At the DFT (r2SCAN) level, a Hf self-interstitial in HfAl3 [I4/mmm] (D0₂₂ phase) (remark: this method missed its lab check on diffusion in compounds; its lowest form is Hf on Al's site plus Al interstitial; a lower path may exist) shows an Esp − E_unrec (∥ c), saddle point minus unreconstructed defect of 1.42 eV. According to r2SCAN with semicore states, an O atom (bonded to 2 In and 2 Ga at 2.03 to 2.29 Å) in amorphous In-Ga oxide (In:Ga = 2:1) (defect-free, quenched sample 4) (remark: such values missed their lab check; a learned potential made the glass) has a NQCC C_Q for ¹⁷O of 2.70 MHz. At the r2SCAN on HSE06 geometries level, a H–O defect pair (H_i–O_P) in zincblende gallium phosphide (charge +1, spin 1/2, about Cs symmetry, nucleus: O with 1 H at 0.99 Å and 2 Ga at 2.03 to 2.04 Å, part of the defect, 3.17 Å from the atom with the most spin) (remark: this charge is never the stable one) shows a CQ(¹⁷O) of 5.70 MHz and a spin density integrated over the atom's Voronoi cell of 0.076 electrons. According to r2SCAN + Kubo-Greenwood on PBEsol geometries, chemical (antisite) disorder in trinickel aluminide [Pm-3m] (order parameter η = 0.00 (η = 1 ordered, η = 0 random), parallel initial spins, ions fixed at their sites, isotropic average over directions) (remark: not checked against measurements; any ferromagnetism of this host is weak, and may not be real; this functional tends to overestimate metals' moments) has a ρ0↑ (↑ = spin parallel to the starting moments) of 69 μΩ cm and a spin-down residual resistivity (spin antiparallel to the initial moments) of 160 μΩ cm. At the r2SCAN+rVV10 level, the reaction Si-H* + Al(acac)3 → Si-Al(acac)2* + Hacac (ligand exchange on a hydrogen-ended surface) on Si(100)-2×1 fully terminated by H–Si–Si–H dimers (lateral cell size 1.18 nm²) shows a zero-point energy correction to the adsorption energy before reaction of 0.00 eV and a reaction zero-point energy change ΔZPE (infinitely separated reactants to infinitely separated products) of 0.05 eV. According to ωB97M-V/SMD//B3LYP-D4, the second transition state in the aqueous cleavage of the Si-N bond of Si(OPO(OH)2)(OH)2-NHSiH3 (a cluster model of nitride in phosphoric acid) by H2F3⁻ (3 further explicit waters, etchant at 1 mol/L, associative path; at this point: Si-N breaks) has a bond order (Wiberg) of the Si–N linkage to the departing fragment of 0.07, an IAO-derived charge of the silicon center of 1.99 e and an IAO atomic charge on the departing N atom of -1.01 e. At the CCSD(T)//ωB97X-D3(BJ) level, gaseous Sn(GeH3)Cl3 (name: trichloro(germyl)tin) (remark: not checked against measurements) shows an ionization energy without geometry relaxation of 10.64 eV, an ionization energy (adiabatic) of 9.88 eV, a vertical first electron affinity of 0.60 eV, an EA_ad of 1.79 eV and a negative-ion vertical detachment energy of 3.36 eV. At the LC-ωPBE-D3(BJ)/SMD//B3LYP-D4 level, the aqueous NH3-assisted hydrolysis of the Si-O bond of Si(OH)2-O in the ring Si(OH)2O(SiH2O)4 (a cluster model of SiO2) (1 M etchant, 3 more waters treated explicitly, associative channel) (remark: this method missed its lab check; the change with temperature is unreliable) shows a log₁₀(k_TST/s⁻¹) per bond (80 °C, [etchant] = 1 M) of 2.5. At the LAK ΔSCF on r2SCAN geometries level, a Zn atom (with a share of the trapped electrons; neighbours O at 1.97, 2.09 and 2.11 Å; nearest metal Zn at 2.42 Å; 1.53 Å from the defect) at an O vacancy with one H 4.2 Å away (charge -1; as H on metal; the missing O was bonded to 4 Zn; the metals nearest to the vacant site are Zn at 1.5 Å, Zn at 1.7 Å, In at 2.1 Å, Zn at 2.7 Å and Zn at 3.3 Å) in amorphous In-Ga-Zn oxide (In:Ga:Zn = 1:1:4) (remark: not checked against measurements; a learned potential made the glass; it may ionize in a larger cell; metals trap two of the electrons, and in HSE06 such forms are almost never as stable as charge +1; without the cell's charged background, about 0.2 eV higher per unit of positive charge) shows a Zn 2p BE shift vs. mean Zn BE of the defect-free film of -0.34 eV. According to PBEsol ΔSCF on r2SCAN geometries, a Hf–Ga defect pair (Hf_Al–Ga_Al) in sapphire (aluminum oxide) (charge +1, atom: O with 2 Al at 1.87 to 1.88 Å, 1 Ga at 2.11 Å and 1 Hf at 2.11 Å, 2.1 Å from the defect) (remark: such values missed their lab check) has a ΔBE(O 1s) vs. defect-free bulk of 0.33 eV. At the DFT (r2SCAN) level, Li_i in amorphous TeO2 (Fermi level at the middle of the band gap) (remark: not checked against measurements; a learned potential made the glass) shows an energetically favoured charge state of 1 e. According to rev-vdW-DF2, the surface reaction HCOOH_ads → COOH_ads + H_ads on Mo(110) with 3.6 × 10¹⁴ cm⁻² of preadsorbed PF3 (lateral cell area: 1.12 nm²) (remark: this method missed its lab check on clean surfaces' barriers; any barrier to entering the layer is left out) has an ETS − E(gas-phase reactant) of -1.41 eV. According to ωB97X-D3(BJ), the gas-phase ligand exchange TiH2Br2 + SiH4 → TiH3Br + SiH3Br has a Ti-H distance (new bond, first product) of 1.68 Å, a first-product Mayer bond order for the newly created Ti–H bond of 0.97, a Hirshfeld charge of Ti in the first product of 0.49 e, a d(Si–Br) of the new bond in the second product of 2.21 Å, a Mayer bond order of the new Si-Br bond in the second product of 1.13 and a net charge on Si in the second product from Hirshfeld population analysis of 0.31 e. According to hybrid DFT (HSE06), substitutional defect Ga_Mo in an unsupported 2H-MoSe2 sheet one monolayer thick (remark: the spin is unsure; such sites, shapes and spins missed their lab check) has a total spin magnetisation (q = +1) of 2 Bohr magnetons, a total spin magnetisation (q = 0) of 3 Bohr magnetons and a total spin magnetisation (q = -1) of 2 Bohr magnetons. At the DFT (r2SCAN) level, P at the O position in tetragonal perovskite PTO (Wyckoff 2c, CN = 2 (Ti), d_avg = 1.97 Å) shows a nearest-neighbour distance dNN of P (neighbour: O), charge +7 of 1.62 Å, a P off-site displacement, q = +7 of 1.98 Å, a nearest-neighbour distance dNN of P (neighbour: O), charge +6 of 1.65 Å, a P off-site displacement, q = +6 of 1.96 Å, a nearest-neighbour distance dNN of P (neighbour: O), charge +5 of 1.70 Å and a P off-site displacement, q = +5 of 1.97 Å. At the PBEsol ΔSCF on r2SCAN+rVV10 geometries level, a Si atom (in Cl3Si; bonded to 3 Cl, and to O of the surface) of the adsorbed product of the step Si2Cl6 → SiCl3* + SiCl3* (SiCl3 = trichlorosilyl) on (0001) face of ruthenium with 25% of its hcp hollows filled by oxygen in a 2×2 superstructure (adsorbed at an areal density of 0.99/nm²) (remark: its lab check passed, but had no case like this; the product may have lower forms) shows a binding energy of the Si 2p3/2 photoemission line (zero at the Fermi level, calibrated using one measured line) of 102.20 eV. At the hybrid DFT (HSE06) level, Y on Al's site next to Zn on Al's site in wurtzite AlN [P63mc] (in its lowest form at each charge) (remark: its two charges lie on unlike sites or axes; not checked against measurements) shows an E(+/0) - E_VBM of 0.19 eV, a pressure coefficient of ε(+1/0) − EV of -4 meV/GPa and a ∂(E_CBM − ε(+1/0))/∂P of 48 meV/GPa. At the DFT-PBEsol level, Ir at the In position in indium gallium zinc oxide [R3m] (ordered host, defect in charge state 0) shows an Ir–O distance to the 6 nearest O neighbors of 2.07 Å and a k_stretch(Ir–O) for the 6 nearest O atoms of 8.0 eV/Å². According to hybrid DFT (HSE06), a Si vacancy with added 3 H near the interface of nitrided SiO2 on 4H-SiC(11-20) (d = 2.2 Å into 4H-SiC from interface 1) (remark: one site in one model) has an integrated spin density in charge state +1 of 0.00 Bohr magnetons. According to DFT (r2SCAN), a Se–Cu defect pair (Se_As–Cu_Ga) in zincblende gallium arsenide [F-43m] (ground-state configuration in each charge state) has a defect relaxation volume in charge state -1 at EF = E_VBM of -3.7 Å³, a trace of the relaxation volume tensor for q = -1, EF at the CBM of -21.4 Å³, a rate of change of the formation energy with equibiaxial tensile strain in (001), charge -1, Fermi level at the top of the valence band of 19 meV/%, a lowest slope of formation energy vs. tensile strain among defect orientations, uniaxial stress along [110], charge -1, Fermi level at the valence band maximum of 7 meV/% and a maximum strain derivative of the defect formation energy over orientations, uniaxial tension along [110], charge state -1, Fermi level at the VBM of 12 meV/%. At the r2SCAN with half a core hole level, an O atom (neighbours Zn at 1.98 Å (which has 4 O), Zn at 2.05 Å (4 O), Zn at 2.09 Å (5 O), In at 2.33 Å (5 O)) in amorphous oxide of In and Zn in the atomic ratio 1:2 (non-defective cell, melt-quench realization 5, spectrum broadened by 1 eV, photon energies calibrated using the experimental ZnO peak) (remark: such values missed their lab check; a learned potential made the glass) shows an E_onset (O K-edge, σ = 0.25 Mb) of 531.18 eV, a normalized first moment of the O K-edge XAS spectrum over 528–548 eV of 538.33 eV, an oxygen K-edge absorption peak energy (1st of 2 peaks) of 533.0 eV and an O K-edge absorption peak energy (2nd of 2 peaks) of 538.6 eV. According to DFT (r2SCAN), F-decorated O vacancy near the interface of amorphous HfO2 on amorphous SiO2 (interface model 2) (0.3 Å deep in a-HfO2, measured from interface 1) (remark: one site in one model; shallow levels aren't counted) has a lowest-formation-energy charge state across the whole amorphous HfO2 band gap of 1 e. At the DFT-PBEsol level, a single adatom of Ru at a step of type A (square microfacet) on Os(0001) (remark: the same calculation in r2SCAN+rVV10 missed its lab check on metal adatoms) shows an atomic adsorption energy at the ascending step edge, relative to the free atom (negative if bound) of -7.926 eV. According to B3LYP-D4/C-PCM, the second transition state in the aqueous cleavage of the Si-O bond of SiF3-OSi(OH)3 (a cluster model of SiO2) by OH⁻ (no further explicit waters, etchant at 1 mol/L, associative path; at this point: Si-O breaks and H transfer) has a length of the Si–O bond to the leaving group of 2.576 Å and an absolute value of the imaginary frequency of 172 cm⁻¹.